{"compound": "triclinic Fe₂O₂₄P₆TeV₃", "space_group": "P1", "method": "r²SCAN+U", "per-atom electron population of the occupied Fe(3d) states": 6.1, "Fe 3d-band center vs. VBM (occupied states) [eV]": -3.86, "per-atom electron population of the occupied V(3d) states": 3.0, "V 3d-band center vs. VBM (occupied states) [eV]": -2.98, "per-atom electron population of the occupied P(3p) states": 1.0, "P 3p-band center vs. VBM (occupied states) [eV]": -6.73}
{"compound": "tetragonal In₂SeSn", "space_group": "I-42d", "method": "r²SCAN+rVV10", "per-atom electron population of the occupied In(5s) states": 1.2, "mean energy of the filled indium 5s states measured from the Fermi level [eV]": -5.50, "per-atom electron population of the occupied In(5p) states": 1.7, "per-atom electron population of the occupied Sn(5s) states": 1.3, "mean energy of the filled tin 5s states measured from the Fermi level [eV]": -7.23, "per-atom electron population of the occupied Sn(5p) states": 2.8}